First-principles data

Zr3ZnIn2 (P4/mmm), neutral vacancy on the Zn sublattice, 24-atom supercell, elemental reference states by LDA (remark: doubtful: it includes the strain energy of another functional's geometry) -> energy of formation 2.37 eV